Simulation summary

| Crystal | Symmetry | Case | Functional | Remark | Result |
|---|---|---|---|---|---|
| alpha-quartz SiO2 | P3_221 | diffusion of interstitial P, path: the lowest for long-range travel along one line, charge -1 | r2SCAN | a rival form or path lies close; not checked against measurements | migration barrier at a hydrostatic volumetric strain of -1.5% 1.290 eV; migration barrier at a hydrostatic volumetric strain of +1.5% 1.415 eV; migration barrier E_m (ε_biaxial = -2%, (001) plane) 1.208 eV; migration barrier E_m (ε_biaxial = +2%, (001) plane) 1.528 eV; minimum hopping barrier among orientations at ε = -1% under uniaxial stress σ ∥ [100] 1.331 eV; minimum hopping barrier among orientations at ε = +1% under uniaxial stress σ ∥ [100] 1.412 eV |
| La,Si-codoped polar orthorhombic (Pca2_1) Hf0.5Zr0.5O2 with La on 12.5% and Si on 6.25% of the cation sites and compensating vacancies on 3.12% of the O sites | - | fully relaxed, single Hf13Zr13La4Si2O62 SQS | HSE06 | not checked against measurements; the polar phase is strongly distorted | a-axis lattice parameter 5.357 Å; b 5.122 Å; c-axis lattice constant 5.140 Å |
| diamond cubic Si | - | substitutional C next to substitutional Zn, charge -1, spin 1/2, about Cs symmetry, nucleus: Si with 3 Si at 2.33 to 2.37 Å and 1 Zn at 2.51 Å, with the most spin, mean of 2 alike | HSE06 | the isotropic part lacks core polarization | weakest principal silicon-29 hyperfine coupling -103 MHz; ²⁹Si principal hyperfine coupling constant (intermediate in magnitude) -105 MHz; largest-magnitude principal component of A(²⁹Si) -183 MHz |
| rutile SnO2 | - | Sn-site C, charge q = 0, off-site relaxation of C, quasi-interstitial beside the vacant site | HSE06 | - | C–O distance (6th nearest O among the neighbors of C and of its original site) 3.05 Å; radial force constant for the 6th shortest C–O contact (counting O atoms neighbouring C or its unrelaxed site) -0.6 eV/Å² |
| polar Pca2₁ Hf0.5Zr0.5O2 containing La on 6.25% of cation sites together with compensating O-site vacancies on 1.56% of O sites | - | ε_biax = +3%, (001) film, one Hf15Zr15La2O63 SQS, monodomain, axes: 1 long, 3 along P (P = 0 in fluorite) | PBEsol | not checked against measurements | second-order elastic constant C11 86 GPa; second-order elastic constant C22 291 GPa; second-order elastic constant C33 295 GPa; second-order elastic constant C23 84 GPa; second-order elastic constant C13 26 GPa; second-order elastic constant C12 2 GPa |
| o-Hf0.5Zr0.5O2 layer with TiN(111) contacts on both sides and a surplus of 5.6 O atoms per nm² | - | O atom (bonded to 3 Ti at 2.10 to 2.40 Å and 2 Zr at 2.17 to 2.32 Å; 2.9 Å from the defect's centre; 1.5 Å outside the electrode's outer plane that the polarization points away from) at F on O's site (1.3 Å outside the electrode's outer plane that the polarization points away from) in a stack | r2SCAN | one small model of the interface; the oxide has a head-to-head domain wall | topological (Bader) charge of O in the ground state -1.41 e |
| isolated neutral Sb–Re atom pair | - | lowest electronic state found, relative to the separated-atom limit | scalar-relativistic CCSD(T) | not checked against measurements | pair potential V(r) at r = 0.45 Å 5779.3 eV; pair potential V(r) at r = 1 Å 298.0 eV |
| amorphous HfO2 with 6.7 OH/nm² | - | reaction O-H* + HfCp(NMe2)3 → O-Hf(C5H5)(NMe2)2* + HNMe2 (HfCp(NMe2)3 = (cyclopentadienyl)tris(dimethylamido)hafnium) at a full inhibitor layer of acetic acid (bound by AcOH + OH* → C2H3O2* + H2O; 6.7 per nm²), less one molecule per cell,, 1.19 nm² supercell, gas pressure 10 Pa | transition-state theory on ωB97M-V//r²SCAN+rVV10 | not checked against measurements; a surface atom is drawn up, over an unknown barrier; from a constrained structure, not a true saddle; one patch of a glass that a learned potential made; other bonds change too; the separated products may be too high; the top may be a constrained point on the way into the layer; with estimated vibrations | log10 of the net rate per site in s⁻¹ at 150 °C, ignoring competing reactions -27.7; log10 of the net rate per site in s⁻¹ at 250 °C, ignoring competing reactions -23.8; log10 of the net rate per site in s⁻¹ at 350 °C, ignoring competing reactions -21.1 |
| gas-phase EI fragmentation pathway SnClBr2 + e⁻ → SnBr2 + Cl⁺ + 2e⁻ | - | - | CCSD(T)//ωB97X-D3(BJ) | not checked against measurements | thermochemical threshold at 0 K 14.77 eV |
| sinoite (Si2ON2) | - | Si-site Mn | r2SCAN | - | Bader charge on Mn for defect charge state q = +1 1.82 e; Bader charge on Mn for defect charge state q = 0 1.77 e; Bader charge on Mn for defect charge state q = -1 1.65 e; Bader charge on Mn for defect charge state q = -2 1.39 e |
| gaseous SiMe3(O2CH) | - | name: (formato)trimethylsilane | B2GP-PLYP-D3(BJ)//ωB97X-D3(BJ) | not checked against measurements; the ion is at best metastable | adiabatic electron affinity EA_ad -0.98 eV; anion vertical electron detachment energy (VEDE) 1.29 eV |
| amorphous phase of In-Ga-Zn-O with 2:1:1 cation stoichiometry | - | O atom (bonded to 2 In, 1 Ga and 1 Zn at 1.89 to 2.28 Å), no defects, quench #2 | r²SCAN with semicore states | such values missed their lab check; a learned potential made the glass | ¹⁷O quadrupole coupling C_Q (eQV_zz/h) -2.02 MHz |
| elementary step CH3OH* + O* → CH3O* + OH* on Ru(10-15) | - | - | rev-vdW-DF2 | not checked against measurements | reaction energy with each species adsorbed separately -0.43 eV |
| an isolated pair of neutral S and Rh atoms | - | lowest electronic state found, relative to the separate atoms | scalar-relativistic ωB97M-V | not checked against measurements | pair potential V(r) at r = 0.6 Å 752.0 eV; pair potential V(r) at r = 0.7 Å 456.1 eV; pair potential V(r) at r = 0.8 Å 280.2 eV; pair potential V(r) at r = 0.9 Å 167.4 eV; pair potential V(r) at r = 1 Å 99.69 eV; pair potential V(r) at r = 1.1 Å 59.47 eV |
| gaseous tetracarbonylnickel (Ni(CO)4) | - | C atom (bonded to O and Ni; one of 4 alike), molecule in vacuo | HSE06 ΔSCF on r²SCAN+rVV10 geometries | its lab check passed, but lacked some of these elements | C 1s binding energy (referenced to the vacuum level, calibrated to one measured line) 294.38 eV; C 1s BE shift from C with 4 bonded H neighbors in CH4 vapor 3.54 eV |
| CdS | P6_3mc | He interstitial at the (0001) I2 stacking fault, net charge 0 e | r2SCAN | - | net atomic charge of He from Bader analysis, lowest-energy site in the fault -0.05 e; nearest-neighbor distance of He at the most stable fault site 2.609 Å; Bader charge on He in the bulk-like region far from the fault -0.05 e; shortest bond length of He in the bulk-like region away from the fault 2.719 Å; defect relaxation volume away from the fault, in the bulk-like region 2.9 Å³ |